3C-silicon carbide, boron dopant on a silicon site, 3C polytype, charge 0, spin 1/2, about C3v symmetry, nucleus: C with 3 Si at 1.86 Å, with the most spin by r²SCAN on HSE06 geometries (remark: in a test radical the isotropic part was over 25% off the all-electron value) => isotropic ¹³C hyperfine coupling a 123 MHz, axial ¹³C hyperfine coupling b (A∥ = a + 2b) 52.6 MHz